Simulation summary

Crystal  Symmetry  Case  Functional  Remark  Result
intermetallic AgZn5  #123  -  SOGGA  -  V/N 14.3 A^3/atom
intermetallic Ru5CoNi2  #139  -  PBEsol  doubtful  total magnetic moment per atom 0.21 μB/atom
Zn2Cd3SSe4  Imm2  -  TASK  -  electron effective mass 0.17 m0
γ-CsPbI3  Pnma  -  HSE06  -  calculated band gap 3.24 eV
Si2HCl5  #14  at 0.5 GPa  r2SCAN+D3(BJ)  -  lattice parameter a 7.047 Å; lattice parameter b 12.21 Å; c lattice constant 9.585 Å; ρ_calc 1.973 g/cm^3; average nearest-neighbor distance 1.896 Å; shortest center-to-vertex distance in the Cl coordination polyhedron 2.034 Å
InB6Sb7  R3  -  HSE06  -  calculated band gap 1.17 eV
delafossite AgAlO2  #166  -  LDA  -  electron effective mass 0.51 m0
chromium sulfide Cr7S8  #12  using the Cr7Se8 cell parameters  PBEsol  -  average nearest-neighbor distance 2.472 Å; average distance from the S site to its first coordination shell 2.531 Å